Simulation summary

- α-cristobalite SiO2(101) with 4.9 single silanols per nm², band of the antisymmetric C-H stretch of CH3 bonded to O (4 modes per cell) at the reacting site after the step O-H* + Si(nPr)(OMe)3 → O-Si(nPr)(OMe)2* + MeOH, 1.6 nm² cell: GGA-PBEsol (remark: not checked against measurements; the product may have lower forms; rough, from few k-points) IR band intensity per simulation cell (sum over both field directions parallel to the surface) 50 km/mol
- H-terminated Si(111) (one H per surface Si atom), band of the rock of CH3 bonded to N (mixed with the rock of CH3 bonded to C; the higher in wavenumber of 2 such; 3 modes per cell) at the reacting site after the step Si-H* + Hf(NEtMe)4 → Si-Hf(NEtMe)3* + HNEtMe, 1.2 nm² cell: GGA-PBEsol (remark: not checked against measurements; the product may have lower forms; rough, from few k-points) IR band intensity per simulation cell (sum over both field directions parallel to the surface) 200 km/mol